Computed values

ordered Zn₂PbSe₂Te₀.₅S₀.₅ (Cm) was studied in r2SCAN meta-GGA, where its lowest optical phonon at the zone centre (negative if imaginary) equals 24.41 cm⁻¹.
ordered Ta₀.₅Nb₁.₅CP (P3m1) was studied in r2SCAN meta-GGA, where its volume equals 13.6 Å³ per atom.
Within MACE-MPA-0 (machine-learned potential), AgIn3As2S2 (P-4m2) (at 3 GPa) (remark: without LO-TO splitting) is found to have a highest zone-center phonon of 283 cm⁻¹.
Within DFT (PBEsol), Ca₂MgPAs (Cmc2₁) (+1.6% biaxial strain parallel to (010)) (remark: without LO-TO splitting) is found to have a highest zone-center phonon of 340 cm⁻¹.
Within r2SCAN meta-GGA, TiW2MoSi8 (Cmmm) is found to have a density of states within about 0.4 eV of the Fermi level of 0.227 states/eV per atom.
ordered Ge₀.₆₂₅Si₀.₃₇₅ (R3m) was studied in HSE06 hybrid DFT, where its calculated smallest direct gap equals 1.284 eV.
Within r2SCAN meta-GGA, CuGaCl4 (I-4) (+2% biaxial strain in the (001) plane) is found to have a lowest optical phonon at the zone centre (negative if imaginary) of 55.33 cm⁻¹, a mean electronic relative permittivity of 3.079, a long-wavelength refractive index (mean over directions) of 1.755 and a birefringence (extraordinary less ordinary index) of 0.057.
Within DFT (PBEsol), ordered Sc₀.₂₅Ga₀.₅Al₀.₂₅N (P-42m) (-1.6% biaxial strain parallel to (100)) is found to have a calculated smallest direct gap of 2.913 eV.
Experimentally, SrAl4O7 (C2/c) has an optical gap of 5.11 eV (powder, doped with 15% Dy3+, combustion synthesis, UV absorption). Within DFT (PBEsol), SrAl4O7 (C2/c) (+2% biaxial strain in the (001) plane, other dimensions held) is found to have a calculated band gap of 3.52 eV.
monoclinic AlNbO₄ (-2% biaxial strain parallel to (001)) was studied in r2SCAN meta-GGA, where its longest distance from O to its first shell of neighbours equals 2.187 Å and its strain normal to the (001) plane equals 1.320 %.
La2NiPdMn2Ge4 (C222) was studied in MACE-MPA-0 (machine-learned potential), where its transverse speed of sound in a polycrystal equals 2.583 km/s and its elastic Debye temperature equals 320.1 K.
Within r2SCAN meta-GGA, Mg₂ZnO₃ (P2₁/m) is found to have a calculated band gap of 3.87 eV.
Within PET-OMAD-S+D3(BJ) (machine-learned potential), Zn₂Al₂Se₃Te₂ (P-3m1) is found to have a formation energy of -0.42 eV per atom.
Within PET-OMat-S (machine-learned potential), Ti₆IrBi (Pm-3) (+1% biaxial strain parallel to (001)) is found to have a volume of 17.3 Å³ per atom.
Within rigid-ion Morse (force field), ordered Mg₂Sn₀.₅Si₀.₅O₄ (F-43m) is found to have a lowest optical phonon at the zone centre (negative if imaginary) of 150.0 cm⁻¹.
Within DD-RSH-CAM, KTl₂TaO₄ (Cm) (-1% biaxial strain parallel to (001)) is found to have a calculated smallest direct gap of 4.939 eV.
Within r2SCAN meta-GGA, GdTaO₄ (P2/c) (+2% biaxial (001) strain at constant perpendicular cell length) is found to have a lowest optical phonon at the zone centre (negative if imaginary) of 93.33 cm⁻¹.
Within HSE06 hybrid DFT, Heusler Co₂MnGa (remark: doubtful) is found to have a lowest optical phonon at the zone centre (negative if imaginary) of 181.4 cm⁻¹.
TiTaCSi (Pmm2) was studied in HSE06 hybrid DFT, where its calculated band gap equals 0.00 eV.
TaCrSiC3 (P3m1) was studied in HISS, where its volume equals 12.0 Å³ per atom.
Within DFT-LDA, N (P6₃/mmc) (under uniaxial strain of +3% in the [11-20] direction) is found to have an energy relative to the unstrained cell of 0.029 meV/atom and a uniaxial stress, positive in tension of 0.060 GPa.
AgGaSn (Fmmm) was studied in DFT-LDA, where its density of states within about 0.2 eV of the Fermi level equals 0.396 states/eV per atom.
Within DFT (PBEsol), Li9NSe3 (Pm-3m) is found to have an electron effective mass of 0.34 electron masses.
ordered BaMgSe₀.₅S₁.₅ (Pmm2) (uniaxial strain ∥ [001]: +2%, transverse dimensions constant) was studied in DFT (PBEsol) (remark: without LO-TO splitting), where its highest zone-center phonon equals 343 cm⁻¹.
Within HSE06 hybrid DFT, ordered Cd₀.₂₅Hg₀.₂₅Zn₀.₅Te (P3m1) is found to have a calculated band gap of 1.11 eV.
Al₂ZrO₅ (Cmcm) was studied in MACE-MPA-0 (machine-learned potential), where its bulk modulus equals 153 GPa.
Within vdW-DF2, HfRuIrAl (F-43m) is found to have a shear modulus (Hill average) of 94.01 GPa, a Young's modulus (Hill average) of 241.1 GPa, an elastic constant C11 of 319.3 GPa, an elastic constant C12 of 117.2 GPa, an elastic constant C44 of 89.59 GPa and a Poisson's ratio (Hill average) of 0.282.
Within r2SCAN meta-GGA, Y₃LuB₄ (Cm) (-1.6% biaxial strain parallel to (001)) is found to have a lattice constant a of 6.953 Å, a lattice constant b of 6.264 Å, a lattice constant c of 6.691 Å, a density of 5.721 g/cm³, a mean distance to the nearest neighbour of 2.138 Å and a shortest distance from Y to its first shell of neighbours of 2.612 Å.
MgCdZn2S4 (I-42m) (+1.5% uniaxial strain along [110]) was studied in DFT (PBEsol), where its static dielectric constant equals 8.7.
SrNbNO₂ (I4cm) (under uniaxial strain of +1% in the [110] direction) was studied in DFT (PBEsol), where its energy relative to the unstrained cell equals 1.020 meV/atom and its uniaxial stress, positive in tension equals 2.493 GPa.
Within r2SCAN meta-GGA, cubic Laves phase TaCr₂ (+2.25% biaxial strain parallel to (111)) is found to have a density of states within about 0.2 eV of the Fermi level of 0.871 states/eV per atom, an energy relative to the unstrained cell of 15.57 meV/atom and a mean in-plane stress, positive in tension of 7.921 GPa.
BeCu₂GeSe₃S (Cm) was studied in PET-OMAD-S (machine-learned potential), where its bulk modulus equals 74 GPa.